monoclinic In2ScAl5N8 [Cm, no. 8]
functional: r²SCAN
lowest optical phonon frequency at Γ (imaginary shown as negative): 97.37 1/cm
relative permittivity ε_r (electronic contribution, averaged over directions): 5.118
n_∞ (orientational average): 2.262

GeO2 [Pbca]
functional: r²SCAN
strong-absorption edge at α = 10 × 10⁴ cm⁻¹: 5.082 eV
R(589 nm): 10.95 %
refractive index at a wavelength of 589 nm: 1.989
extinction coefficient k at 589 nm: 0.000
refractive index at a wavelength of 193 nm: 2.228
extinction coefficient k at 193 nm: 0.394
experiment: GeO2 (quartz, P3121): refractive index 1.735